crystal, system, functional, remark, result
a-HfO2 with a surface OH coverage of 6.7 per nm², "reaction SiH3(nBu) → SiH2(nBu)* + H* (with one of the surface's OH pulled off it and onto the Si in the product's settled form, so that the unit has no bond to the surface; SiH3(nBu) = butylsilane), lateral cell area: 1.19 nm²", ωB97M-V//r2SCAN+rVV10, "not checked against measurements; a product has no bond to the surface, and might desorb; one patch of a glass that a learned potential made", "reaction energy (from the separated reactants to the adsorbed products, with the surface annealed) -0.21 eV"
"dehydrated a-SiO2 (1.4 free OH nm⁻², strained and exposed Si)", "reaction O-H* + Hf(MeCp)2Me(OMe) → O-Hf(MeCp)2(OMe)* + CH4 (Hf(MeCp)2Me(OMe) = methoxo(methyl)bis(methylcyclopentadienyl)hafnium), supercell area 1.45 nm², p_gas = 10 Pa", transition-state theory on ωB97M-V//r2SCAN+rVV10, r2SCAN+rVV10 missed its lab check on sticking probabilities; one patch of a glass that a learned potential made; the slab has a lower form; with estimated vibrations, "log10 of the net rate per site in s⁻¹, ignoring competing reactions (150 °C) -10.2; log10 of the net rate per site in s⁻¹, ignoring competing reactions (250 °C) -5.8; log10 of the net rate per site in s⁻¹, ignoring competing reactions (350 °C) -3.0; log10 of the net rate per site in s⁻¹, ignoring competing reactions (450 °C) -3.0"